Simulation summary

We ran r2SCAN+rVV10//rev-vdW-DF2 on the reaction AlH3(N(CH3)3)* → AlH3* + N(CH3)3* on Al-terminated Al3Ta(110) precovered with 7.2 Br per nm² (1.4 nm² cell) (remark: the same calculation in rev-vdW-DF2 missed its lab check on clean surfaces' barriers; the layer has a lower arrangement that the search missed; the surface itself rearranges; may include a further rebuilding of the surface; the saddle is mainly another motion than the bond's breaking; it binds differently on the clean surface) and found that its TS energy shift, covered minus clean surface, gas-referenced is 0.62 eV.

When a C atom (bonded to 3 H and C; one of 8 alike) of intact adsorbed Ti(OiPr)4 on bare NiSi(010), in the setting Pnma, whose b is the shortest axis (coverage 0.44 per nm²) is calculated with RPBE ΔSCF on r2SCAN+rVV10 geometries (remark: not checked against measurements; the thin slab distorts; the surface is metastable, as it has a lower form; partly dissociated, with a bond stretched by over 18%), the core-level C 1s binding-energy shift (relative to C bonded to 3 H and C in gaseous Ti(OiPr)4, after adding the adsorbate-free surface's work function) is -0.23 eV.

When the gas-phase dissociation TeH(OtBu) → Te(OtBu) + H is calculated with CCSD(T)//ωB97X-D3(BJ) (remark: not checked against measurements), the 0 K bond dissociation energy is 2.61 eV.

We ran TASK on the O interstitial near the amorphous Al2O3/bixbyite In2O3(001) interface (0.0 Å into the amorphous Al2O3 from interface 2, bonded to 2 Al + 1 O at charge +2, bonded to 4 In at charge -2) (remark: one site in one model; its depth differs with its charge; the same calculation in HSE06 missed its lab check) and found that its effective correlation energy U_eff at charge state 0 is 1.48 eV.

We ran r2SCAN molecular dynamics on the recoil ejection of O from the surface of O-modified Al(110) (1.1 O nm⁻² added to the bare surface) (outward normal impulse on an outermost oxygen atom bound to the surface via 3 aluminum neighbors, recoil energy 9.075 eV, one trajectory in a 0.90 nm² simulation cell at 0 K) and found that its potential energy change at 5.24 fs is 0.91 eV, its potential energy change at 10.98 fs is 2.79 eV, its potential energy change at 16.57 fs is 4.30 eV, its potential energy change at 24.68 fs is 5.39 eV, its potential energy change at 34.31 fs is 6.13 eV and its potential energy change at 47.81 fs is 7.00 eV.

We ran rev-vdW-DF2 on Si-terminated tetragonal MoSi2(112) with subsurface interstitial O (most favorable subsurface site in the 2.15–4.3 Å depth range for the most weakly adsorbed atom at a coverage of 9.7 O atoms per nm² (8 per supercell), the rest left on the surface) (remark: the layer reconstructs the surface, and other reconstructions may be lower) and found that its O vib. freq. (fixed host, min. of 3 modes) is 362 cm^-1, its ν_mid(O) (middle of 3 modes, fixed host) is 459 cm^-1 and its ν_max(O) (highest of 3 modes, fixed host) is 683 cm^-1.

When CH3C(CH3)NCHCHN* on Al-terminated NiAl(100) is calculated with optB88-vdW//rev-vdW-DF2 (remark: the same calculation in rev-vdW-DF2 missed its lab check), the formation energy taking CH4(g), NH3(g) and H2(g) as reference states is 2.83 eV.

We ran HSE06 on Cr on the Hf site in ordered Hf0.5Zr0.5O2 (No. 7) (polar orthorhombic phase, Hf and Zr in alternate (001) planes, charge +1, spin 1/2, about C1 symmetry, nucleus: Hf with 7 O at 2.09 to 2.26 Å, 3.55 Å from the atom with the most spin) (remark: hardly checked against measurements for such a metal; may be spin-contaminated; the isotropic part lacks core polarization) and found that its smallest-magnitude principal value of the ¹⁷⁷Hf hyperfine tensor is 2.95 MHz, its hafnium-177 hyperfine interaction tensor eigenvalue with the middle absolute value is 3.15 MHz and its ¹⁷⁷Hf A-tensor eigenvalue of largest magnitude is 4.52 MHz.

When an In atom (bonded to 4 O; to 5 O without the defect; 2.77 Å from the defect) at an O vacancy (charge +2; the missing O was bonded to 3 In; nearest metals In at 2.3 Å, In at 2.5 Å, In at 2.8 Å, In at 3.2 Å and In at 3.2 Å) in amorphous In-Zn oxide (In:Zn = 5:1) is calculated with r2SCAN (remark: not checked against measurements; a learned potential made the glass; without the cell's charged background, about 0.2 eV higher per unit of positive charge; with the core hole its sign may differ), the In 1s BE shift (initial state only) vs. mean In BE of the defect-free film is 0.87 eV and the ΔEB(In 1s, initial state) with respect to the same site in the defect-free cell is 0.44 eV.

We ran RPBE on r2SCAN geometries on vacancy-mediated Ir diffusion in orthorhombic titanium disilicide (TiSi2) (No. 63) (on the Si site, paired with a V_Si, axes a < c < b) (remark: not checked against measurements; activation energies built on it missed their lab check) and found that its activation energy for migration within the (010) plane is 1.24 eV, its Em (3D), upper bound is 2.41 eV and its highest transition-state energy among the impurity hops, referenced to the ground-state impurity–vacancy complex is 1.24 eV.

When a missing aluminum atom near the interface of Al0.25Ga0.75N coherently grown on GaN(0001) (4.2 Å from interface 1 toward the Al0.25Ga0.75N interior, Ga-face ((0001)) GaN abutting Al0.25Ga0.75N, 4 N neighbour shell) is calculated with HSE06 (remark: one site in one model; the defect moves or rebonds away from this site; this method missed its lab check), the vertical trap level above EV of GaN, charge state +4 → +3 is 0.79 eV, the ionic relaxation energy in charge state +3 after a vertical transition from charge state +4 is 0.70 eV and the configuration coordinate displacement ΔQ for the +4/+3 transition is 2.1 amu^½ Å.

We ran RPBE on r2SCAN geometries on Zr on Mo's site in Mo2C (Pbcn) (rich limits set by the pure elements or spontaneous vacancies, ignoring other compounds) (remark: not checked against measurements) and found that its solution energy of Zr under Mo-rich conditions, relative to bulk Zr is -0.79 eV and its solution energy of Zr under C-rich conditions, relative to bulk Zr is -1.06 eV.

We ran r2SCAN+rVV10 on a free-standing (01-12) film of 8 cation layers cut from α (corundum, R-3c) Al2O3 (indexed on a 4.8 × 4.8 × 13.0 Å cell, with 1 × (O replaced by 2 Cl) on each face per 24 Å² cell) (remark: not checked against measurements; the k-mesh can miss a band edge) and found that its IP (average of both sides) is 8.02 eV, its average electron affinity (EA) of the top and bottom surfaces is 2.80 eV and its calculated electronic band gap (counting any surface states) is 5.22 eV.

We ran HSE06 ΔSCF on r2SCAN geometries on an O atom (neighbours Ga at 1.88 Å (which has 4 O), Zn at 1.95 Å (4 O), Zn at 1.99 Å (4 O), Zn at 2.01 Å (5 O)) in amorphous gallium-zinc oxide (1:5 Ga:Zn) (quenched sample no. 3, free of defects) (remark: not checked against measurements; a learned potential made the glass) and found that its O 1s XPS binding energy shift vs. the mean over O atoms in the defect-free film is 0.12 eV.

When interstitial H near the interface of pseudomorphic Al0.25Ga0.75As on GaAs(001) (0.1 Å into the GaAs from interface 1, bonded to 1 As + 1 Ga at charge +1, bonded to 1 Ga at charge -1) is calculated with TASK (remark: one site in one model; a metastable level in HSE06; the same calculation in HSE06 missed its lab check), the trap energy ET − EV for the +1/0 transition, with respect to the GaAs valence band is 1.19 eV and the trap energy ET − EV for the 0/-1 transition, with respect to the GaAs valence band is 0.36 eV.

We ran r2SCAN on GaN (space group P63mc) doped with 1.2×10²¹ cm⁻³ Mn (2.78% of the Ga sublattice) (ordered doping, neutral 3m-symmetry centers, lattice parameters constrained to those of the undoped r2SCAN crystal) (remark: not checked against measurements) and found that its average linear lattice strain if the cell were allowed to relax is 0.058 %, its fractional change in the c lattice constant if the supercell were relaxed is 0.165 %, its lattice strain perpendicular to the c axis upon cell relaxation is 0.005 %, its Δa/a per unit doping concentration is 0.47 Å3 and its calculated lattice-strain component of ΔEg upon doping is -0.017 eV.